DFT results

Calculations on the reaction C8H20NSi* → CH2* + C7H18NSi* at a full inhibitor layer of (tert-butyl)(dimethylamino)dimethylsilane (bound by SiMe2(tBu)(NMe2) → SiC8H20N* + ½ H2; 2.0 per nm²) on clean W(110) surface (1.48 nm² periodic slab model) with transition-state theory on r²SCAN+rVV10 (remark: this method missed its lab check on layers' densities and losses; the products may lie far above their lowest places; with estimated vibrations) yield a log10 of the backward rate constant (s⁻¹) at 250 °C of 6.9.

Calculations on the reaction [C3H2N2]H* + Ru(EtCp)2 → [C3H2N2]Ru(EtCp)* + EtCpH (Ru(EtCp)2 = bis(ethylcyclopentadienyl)ruthenium) at a full inhibitor layer of imidazole (bound by imidazole → C3H3N2* + ½ H2; 6.1 per nm²), less one molecule per cell, on bare Cu(111) (1.48 nm² cell) with rev-vdW-DF2//r²SCAN+rVV10 (remark: not checked against measurements; a higher saddle may lie on the way; a spectator ligand has slipped on or left its metal; an unconfirmed saddle) yield a ΔETS (vs. separated reactants) of 3.19 eV and an activation barrier from the adsorbed state of 3.80 eV.

With rev-vdW-DF2//r²SCAN+rVV10, we obtain for the reaction C4H10O3P* + H2 → BuPO3H2 + H* at a full inhibitor layer of butylphosphonic acid (bound by BuPO3H2 + OH* → PC4H10O3* + H2O; 1.4 per nm²) on amorphous WO3 with 4.1 OH per nm² (a model of tungsten's native oxide) (1.46 nm² cell) (remark: r2SCAN+rVV10 missed its lab check on layers' densities and losses; a lower path may exist; one patch of a glass that a learned potential made) an activation barrier from the adsorbed state of 2.17 eV and a ΔETS (vs. separated reactants) of 2.08 eV.

With transition-state theory on ωB97M-V//r²SCAN+rVV10, we obtain for HfCl4 adsorbed on a full inhibitor layer of (dimethylamino)dimethyl(3,3,3-trifluoropropyl)silane (bound by SiMe2(C2H4CF3)(NMe2) + H* → SiC5H10F3* + C2H7N; 2.1 per nm²) on a-SiO2 with a surface OH coverage of 4.1 per nm² (1.45 nm² periodic slab model) (remark: not checked against measurements; one patch of a glass that a learned potential made; the slab has a lower form; with estimated vibrations) an activation energy for molecular desorption from the Arrhenius equation at 250 °C of 0.81 eV, a 150 °C rate constant for desorption as the intact molecule, as log10(k/s⁻¹) of 7.6, a 250 °C rate constant for desorption as the intact molecule, as log10(k/s⁻¹) of 9.5 and a 350 °C rate constant for desorption as the intact molecule, as log10(k/s⁻¹) of 10.7.

With transition-state theory on HSE06-D3(BJ)//r²SCAN+rVV10, we obtain for the reaction Co(C5H5)* + H2 → CoH(C5H5)* + H* (with that H on an atom that held the fragment) on amorphous Si3N4 with 4.3 NH2 and 4.3 NH per nm², carrying the product of N-H* + CoCp2 → N-Co(C5H5)* + CpH (cell footprint 1.16 nm², gas pressure set to 10 Pa) (remark: not checked against measurements; a bond of the adsorbed molecule is much longer than in the gas; includes a rearrangement of the surface; its edge-sharing tetrahedra may be unusually reactive; one patch of a glass that a learned potential made; the precursor's own reaction is doubtful; the product can fall back, so it assumes a further step that takes 1 s; the reference surface relaxed to a lower form; the slab has a lower form) a base-10 logarithm of the per-site net rate in s⁻¹ at 150 °C, assuming no competing reactions of -3.9, a base-10 logarithm of the per-site net rate in s⁻¹ at 250 °C, assuming no competing reactions of -5.2, a base-10 logarithm of the per-site net rate in s⁻¹ at 350 °C, assuming no competing reactions of -6.1 and a base-10 logarithm of the per-site net rate in s⁻¹ at 450 °C, assuming no competing reactions of -6.7.

With transition-state theory on rev-vdW-DF2//r²SCAN+rVV10, we obtain for the reaction [C4H9S]* + Hf(NMe2)4 → NMe2* + [C4H9S]Hf(NMe2)3 (Hf(NMe2)4 = tetrakis(dimethylamido)hafnium) at a full inhibitor layer of butanethiol (bound by BuSH → C4H9S* + H*; 5.1 per nm²), less one molecule per cell, on bare C54-TiSi2(001) (1.57 nm² cell, gas at 10 Pa) (remark: not checked against measurements; from a constrained structure, not a true saddle; the slab has a lower form; the true top may be higher; with estimated vibrations) a log k (base 10, k in s⁻¹) for the surface reaction from the adsorbed state at 250 °C of -14.6 and a log10 of the reactive sticking coefficient at 250 °C of -28.2.

With transition-state theory on rev-vdW-DF2//r²SCAN+rVV10, we obtain for the reaction Si(nPr)Cl3 → Si(nPr)Cl2* + Cl* (Si(nPr)Cl3 = trichloro(propyl)silane) on a-HfO2 with a surface OH coverage of 6.7 per nm² (cell footprint 1.19 nm², gas pressure set to 10 Pa) (remark: this method missed its lab check on sticking probabilities; a lower path may exist; includes a rearrangement of the surface; one patch of a glass that a learned potential made; other bonds change too; with estimated vibrations) a log k (base 10, k in s⁻¹) for the surface reaction from the adsorbed state at 250 °C of 8.8.

With rev-vdW-DF2//r²SCAN+rVV10, we obtain for the reaction [C6H6N]* + HfCl4 → Cl* + [C6H6N]HfCl3 at a full inhibitor layer of aniline (bound by aniline → C6H6N* + H*; 2.7 per nm²) on bare amorphous Al2O3 surface (1.11 nm² periodic slab model) (remark: not checked against measurements; from a constrained structure, not a true saddle; one patch of a glass that a learned potential made; the products lie above the transition state) a ΔETS (vs. separated reactants) of -0.42 eV.

With r²SCAN+rVV10, we obtain for the reaction [C4H7O]* + Mo(CO)6 → [C4H7O]Mo(CO)5* + CO at a full inhibitor layer of butanal (bound by butanal → C4H7O* + ½ H2; 5.6 per nm²) on bare TiN(100) surface (1.78 nm² periodic slab model) (remark: an unconfirmed saddle) a Mo–O distance between the reacting atoms in the transition state of 2.87 Å and a Mo–C distance between the reacting atoms in the transition state of 3.21 Å.

Calculations on the reaction Ru(EtCp)2 → C14H17Ru* + H* (by C-H scission, and then H2O leaves to the gas; Ru(EtCp)2 = bis(ethylcyclopentadienyl)ruthenium) at a full inhibitor layer of 3-hexyne (bound by hexyne + H* → C6H11*; 2.7 per nm²), less one molecule per cell, on amorphous MoO3 with 4.1 OH per nm² (a model of molybdenum's native oxide) (1.46 nm² cell) with r²SCAN+rVV10 (remark: not checked against measurements; one patch of a glass that a learned potential made) yield an adsorbed-product state energy with respect to the isolated reactants of -0.39 eV and an overall energy change of reaction from isolated reactants to isolated products of 0.48 eV.

With transition-state theory on r²SCAN+rVV10, we obtain for the reaction HfCl4 → HfCl3* + Cl* at a full inhibitor layer of 1-hexene (bound by BuCHCH2 → C6H11* + ½ H2; 4.4 per nm²) on clean Ru(0001) surface (cell footprint 1.57 nm², gas pressure set to 10 Pa) (remark: not checked against measurements; from a constrained structure, not a true saddle; the inhibitors move aside, over an unknown barrier; the top may be a constrained point on the way into the layer; with estimated vibrations) an activation energy for reaction out of the adsorbed state from the Arrhenius equation at 250 °C of 1.08 eV, a log10 of the frequency factor for reaction of the adsorbed molecule in s⁻¹ at 250 °C of 12.4, a log k (base 10, k in s⁻¹) for the surface reaction from the adsorbed state at 250 °C of 2.0, a log10 of the backward rate constant (s⁻¹) at 250 °C of 2.1 and a lg(rf / s⁻¹) per site, reverse reaction excluded, T = 250 °C of -6.6.

Calculations on the reaction Ru(PhEt)(Et-chd·H)* + H2 → Ru(Et-chd·H)(H2)* + PhEt (with further changes of bonds, with the co-reactant's H-H bond parted) on hydroxylated monoclinic ZrO2(-111), with 4.5 bridging OH per nm², carrying the product of O-H* + Ru(PhEt)(Et-chd) → O-Ru(PhEt)(Et-chd·H)* (1.33 nm² cell) with r²SCAN+rVV10 (remark: other bonds change too) yield a length of the new Ru-H bond in the product of 1.57 Å.

With r²SCAN+rVV10, we obtain for the reaction [C5H7O2]* + Ru(tmm)(CO)3 → [C5H7O2]Ru(tmm)(CO)2* + CO (Ru(tmm)(CO)3 = tricarbonyl(trimethylenemethane)ruthenium) at a full inhibitor layer of acetylacetone (enol) (bound by Hacac + OH* → C5H7O2* + H2O; 2.5 per nm²) on amorphous-like RuO2 layer on Ru(0001) with 3.8 surface OH per nm² (modelling Ru's native oxide) (1.57 nm² periodic slab model) (remark: one patch of a glass that a learned potential made) a transition-state Bader charge of the reacting O atom of -1.23 e, a transition-state Bader charge of the reacting Ru atom of 0.89 e and a transition-state Bader charge of the reacting C atom of 1.14 e.

Calculations on the initial uptake of HfCl4 with no inhibitor on Si0.5Ge0.5(100), with OH on each dimer's Si and H on its Ge, on alternate sides of the row versus amorphous SiO2 with 4.1 OH per nm² (gas-phase precursor at a pressure of 10 Pa) with transition-state theory on ωB97M-V//r²SCAN+rVV10 (no better than guessing on published processes) (remark: r2SCAN+rVV10 missed its lab check on sticking probabilities; first steps on ideal surfaces, not a film's selectivity; one patch of a glass that a learned potential made; the slab has a lower form; this approach missed its lab check on selectivity) yield a log₁₀ of the hydroxylated SiGe-to-SiO2 uptake rate ratio at 150 °C of 0.0, a log₁₀ of the hydroxylated SiGe-to-SiO2 uptake rate ratio at 250 °C of -0.2 and a log₁₀ of the hydroxylated SiGe-to-SiO2 uptake rate ratio at 350 °C of -0.6.